First-principles data

crystal	space group	case	functional	remark	result
Mo	Im-3m, cubic	pair of fluorine atoms substituting for molybdenum in off-center positions, 108 sites, pair separation 2.30 Å, site-to-site distance 3.15 Å, 2 host atoms adjacent to both, one F 4-fold and one 5-fold coordinated by Mo	PBEsol on rescaled r2SCAN geometries	the same calculation in r2SCAN missed its lab check on indium's pairs in Cu and Ag; may include binding to the vacancy beside F; the interaction reaches far, so further shells and periodic images may matter	pair binding energy (positive when binding is favorable) 1.443 eV
Cs adatom on a free-standing GaS monolayer containing a single top-layer S vacancy	-	-	r2SCAN+rVV10	this method missed its lab check	adsorption energy at the most stable site, relative to the isolated atom (positive = bound) 2.58 eV; transition-state energy relative to the isolated atom, for passage through the sheet 2.74 eV; lowest-energy-site energy with respect to bulk cesium -1.80 eV; formation energy of the pass-through transition state, referenced to bulk Cs 3.52 eV; energy at the most stable site relative to an adatom on the pristine sheet -1.10 eV; energy at the through-sheet saddle point with respect to an adatom on the defect-free sheet 4.22 eV